DFT results

We ran LDA on Cr3Si-type Nb<sub>3</sub>Al and found that its density of states within about 0.4 eV of the Fermi level is 1.282 states/eV per atom.
We ran BLYP on a neutral Al antisite on the Ag site in LaAg<sub>2</sub>Al<sub>3</sub> (P6/mmm, #191) (36-atom cell) and found that its density of states within about 0.4 eV of the Fermi level is 0.366 states/eV per atom.
We ran SG4 on Pt replacing Cu in ScNiCu (I4mm, #107) (1 in 9) and found that its density of states within about 0.4 eV of the Fermi level is 0.715 states/eV per atom.
We ran HISS on Sr<sub>3</sub>NiAl<sub>3</sub>Ge<sub>2</sub> (P31m, #157) and found that its density of states within about 0.4 eV of the Fermi level is 0.341 states/eV per atom.
When HfAu<sub>4</sub>Hg (C2/m, #12) is calculated with WC, the density of states within about 0.4 eV of the Fermi level is 0.331 states/eV per atom.
We ran r2SCAN on a neutral Ga monovacancy in Zr<sub>3</sub>GaO (Cmcm, #63) (30-atom cell) and found that its density of states within about 0.4 eV of the Fermi level is 0.585 states/eV per atom.
When Pd<sub>2</sub>CuAl (Pmmm, #47) is calculated with WC, the density of states within about 0.4 eV of the Fermi level is 0.307 states/eV per atom.
We ran HSE06 on Sc4IrPt2Zn (R-3m) and found that its density of states within about 0.4 eV of the Fermi level is 0.375 states/eV per atom.
When a neutral Sn monovacancy (site 3 of 3) in Sn<sub>3</sub>Ge<sub>5</sub> (Cm, #8) (32-atom cell) is calculated with r2SCAN, the density of states within about 0.4 eV of the Fermi level is 0.162 states/eV per atom.
We ran r2SCAN on a neutral P antisite on the Se site (site 1 of 2) in Y<sub>8</sub>PSe<sub>4</sub>S<sub>3</sub> (R-3m, #166) (32-atom cell) and found that its density of states within about 0.4 eV of the Fermi level is 0.373 states/eV per atom.
We ran r2SCAN on Zn replacing Al in Ca<sub>3</sub>Al<sub>2</sub>Si<sub>2</sub> (C2/m, #12) (1 in 10) and found that its density of states within about 0.4 eV of the Fermi level is 0.271 states/eV per atom.
When Tl replacing Al in Zr<sub>2</sub>AgAl (P4/mmm, #123) (1 in 8) is calculated with r2SCAN, the density of states within about 0.4 eV of the Fermi level is 0.733 states/eV per atom.
We ran vdW-DF-cx on HfTi<sub>5</sub>Nb<sub>2</sub>N<sub>8</sub> (I4/mmm, #139) and found that its density of states within about 0.4 eV of the Fermi level is 0.445 states/eV per atom.
We ran r²SCAN+rVV10 on TaIr (Pmma, #51) and found that its density of states within about 0.4 eV of the Fermi level is 0.727 states/eV per atom.
We ran HISS on Ta<sub>2</sub>RuCo<sub>5</sub> (Cmmm, #65) and found that its density of states within about 0.4 eV of the Fermi level is 0.242 states/eV per atom.
When the neutral Ru self-interstitial in LaRuRhAs<sub>2</sub> (I-4m2, #119) (25-atom cell) is calculated with r2SCAN, the density of states within about 0.4 eV of the Fermi level is 0.507 states/eV per atom.